{"compound": "amorphous In-Ga-Zn-O (In:Ga:Zn = 1:1:4)", "system": "metal with a share of the trapped electrons at an O vacancy holding one H (charge -1; with two electrons trapped on metals)", "method": "LAK ΔSCF on r²SCAN geometries", "remark": "not checked against measurements; a learned potential made the glass; most sites may ionize in a larger cell; some sites include a lasting rearrangement of the glass; most sites are probably less stable than at charge +1", "1σ width of the In 3d core-level shift (CLS) distribution for the 15 sites where that species is In [eV]": 0.28, "1σ width of the Zn 2p core-level shift (CLS) distribution for the 14 sites where that species is Zn [eV]": 0.20}